DFT results

SrNb2V2O11 (Cm) was studied in r2SCAN meta-GGA, where its formation enthalpy equals -2.87 eV/atom. ScCoGa5 (P4/mmm) was studied in r2SCAN meta-GGA, where its formation enthalpy equals -0.44 eV/atom. Within r2SCAN meta-GGA, Na3Ba5Pt (I4mm) is found to have a formation enthalpy of -0.25 eV/atom. Within r2SCAN meta-GGA, RbKGe2I6 (R3) is found to have a formation enthalpy of -0.86 eV/atom. LiRa3Au (P-6m2) was studied in r2SCAN meta-GGA, where its formation enthalpy equals -0.30 eV/atom. LiSbSCl2 (Cmcm) was studied in r2SCAN+rVV10, where its formation enthalpy equals -1.21 eV/atom. Al2CF2 (R3m) was studied in r2SCAN+D4, where its formation enthalpy equals -1.80 eV/atom. CsLiZrSe3 (Cmcm) was studied in r2SCAN meta-GGA, where its formation enthalpy equals -1.59 eV/atom. Cs4Pb3F10 (Pc) was studied in r2SCAN meta-GGA, where its formation enthalpy equals -2.72 eV/atom. Within r2SCAN meta-GGA, TlMo6S8 (R-3) is found to have a formation enthalpy of -0.77 eV/atom. Nb6PbSn (Pm-3) was studied in r2SCAN meta-GGA, where its formation enthalpy equals -0.10 eV/atom. BiIn2Se3I (R3m) was studied in r2SCAN+rVV10, where its formation enthalpy equals -0.57 eV/atom. Within r2SCAN+rVV10, NaReO3 (Pm-3m) is found to have a formation enthalpy of -1.88 eV/atom. Within r2SCAN meta-GGA, TaO(PO4) (P41) is found to have a formation enthalpy of -2.77 eV/atom. K3AgGe4 (Pmmn) was studied in r2SCAN meta-GGA, where its formation enthalpy equals -0.24 eV/atom. PdAgZn2 (Fm-3m) was studied in r2SCAN meta-GGA, where its formation enthalpy equals -0.30 eV/atom.